First-principles data

ReSn2S2Se4 (P3m1, no. 156) was studied in r2SCAN+rVV10, where its volume equals 23.5 Å³/atom.